Simulation summary

ωB97X-D3(BJ) predicts that gaseous GeI2⁺ (doublet, cation of: diiodogermylene) has a Hirshfeld charge on the Ge atom of 0.50 e, a Hirshfeld charge on each I atom of 0.25 e, a Hirshfeld spin population on the Ge atom of 0.45 and a Hirshfeld spin population on each I atom of 0.27.

r²SCAN+rVV10 on rev-vdW-DF2 geometries gives an ordered monolayer of the thiol C8H18S (R-SH → RS* + ½ H2, R = octyl) on unmodified iridium (111) (coverage 4.49 molecules nm⁻², 2 per surface cell) (remark: this kind of calculation missed its lab check; such changes were mostly too negative) a change in work function on coating of -2.09 eV.

HSE06-D3(BJ)//r²SCAN+rVV10 gives the reaction AlI2* + F* + SiI4(g) → AlI3* + SiFI3(g) at a top Al atom (originally bonded to 3 O and 3 F) on fluorinated α-Al2O3(0001) with 15.3 F/nm² (surface unit cell of 1.37 nm²) (remark: not checked against measurements) a reaction energy of the ligand's uptake of 0.26 eV.

LAK on r²SCAN geometries predicts that a Ga atom (bonded to 4 O; 3.77 Å from the defect) at interstitial H (charge -1; as a hydroxyl; nearest metals Zn at 2.5 Å, In at 2.7 Å, Ga at 2.8 Å, In at 2.8 Å and In at 3.0 Å) in amorphous phase of In-Ga-Zn-O with 1:3:2 cation stoichiometry (remark: such values missed their lab check; a learned potential made the glass; metals trap two of the electrons, and in HSE06 such forms are almost never as stable as charge +1; includes a lasting rearrangement of the glass) has a quadrupole coupling C_Q of ⁷¹Ga of -22.9 MHz.

r²SCAN on r²SCAN+rVV10 geometries predicts that the reaction Si-N + H2O → Si-OH + H-N of one molecule with one Si-N bond in amorphous SiCN:H with a hydrogen content of 39 at.% (simulation cell Si36N22C28H54) (for one representative 1.72 Å Si–N bond, attacked Si coordinated by 4 N, leaving N by 3 Si, at 120° and 127° to the breaking bond) (remark: barely checked against measurements; the glass is a bond-switching model; other bonds change too; probably about 0.2 eV too low, to judge by coupled cluster on molecules; the attacked bond doesn't fully break) has a transition-state energy (relative to the free gas and the empty glass) of 1.64 eV and an activation barrier (from the molecule's lowest state beside the bond) of 1.86 eV.

r²SCAN-D4//ωB97X-D3(BJ) gives H atom elimination from TaH5 upon gas-phase electron capture to leave the TaH4⁻ anion (remark: not checked against measurements) a thermochemical threshold energy at 0 K of 1.33 eV.

r²SCAN predicts that Mn migration by the interstitial mechanism in NiSi (Pnma) (axes b < a < c) (remark: not checked against measurements) has a migration barrier (along [010]) of 2.45 eV, a migration barrier (within the (100) plane) of 2.47 eV, a upper bound on the migration barrier (in all three dimensions) of 2.58 eV, a solution energy at the highest saddle (against bulk Mn) of 3.79 eV, an energy of the true interstitial above the lowest form, where it takes a host atom's site of 1.27 eV and a migration barrier as a true interstitial, never resting on a host atom's site of 1.21 eV.

r²SCAN ΔSCF on r²SCAN+rVV10 geometries predicts that a Ti atom (bonded to 4 Cl, and to 2 O of the surface) of intact adsorbed TiCl4 on 0.5 ML O(3-fold hollow)/Mo(110)-(2×1) (adsorbed at a surface density of 0.89 × 10¹⁴ per cm²) (remark: not checked against measurements; partly dissociated, with a bond stretched by over 18%; at best metastable, as a reacted form is lower; less sure for a transition metal in a compound) has a core-level Ti 2p3/2 binding-energy shift (relative to Ti bonded to 4 Cl in gaseous TiCl4, after adding the adsorbate-free surface's work function) of -4.03 eV, an initial-state part of the Ti 2p3/2 shift (relative to Ti bonded to 4 Cl in gaseous TiCl4, after adding the adsorbate-free surface's work function) of 0.00 eV and a final-state (screening) part of the Ti 2p3/2 shift (relative to Ti bonded to 4 Cl in gaseous TiCl4, after adding the adsorbate-free surface's work function) of -4.03 eV.

ωB97M-V//ωB97X-D3(BJ) predicts that gaseous AlH2(NH3) (name: amminedihydridoaluminium) has a Al 3p share of the extra electron's orbital in the fragmented anion of 56 %, a Al 3s share of the extra electron's orbital in the fragmented anion of 29 %, a H 1s share of the extra electron's orbital in the fragmented anion of 12 % and a root-mean-square radius of the extra electron's orbital in the fragmented anion of 2.0 Å.

ωB97M-V//r²SCAN+rVV10 gives HF on am-SiO2 with a surface OH concentration of 4.1×10¹⁴ cm⁻² (0.69 intact molecules per nm²) (remark: the same calculation in r2SCAN+rVV10 missed its lab check; one small patch, and a learned potential made the glass; the surface is metastable, as it has a lower form) an adsorption energy (negative if bound) of -0.65 eV.

r²SCAN-D4//ωB97X-D3(BJ) gives the gas-phase dissociative ionization e⁻ + ReMe → Re + CH3⁺ + 2 e⁻ (remark: not checked against measurements) a thermochemical threshold energy at 0 K of 12.36 eV.

r²SCAN predicts that the 24 In atoms in low-density amorphous structure of InGaZnO4 at 4.75 grams per cubic centimetre (quenched structure 6, no defects) (remark: not checked against measurements; a learned potential made the glass) has a standard deviation over atoms of the initial-state In 1s shift of 0.29 eV, a lowest initial-state In 1s binding-energy shift (relative to their mean) of -0.59 eV and a highest initial-state In 1s binding-energy shift (relative to their mean) of 0.58 eV.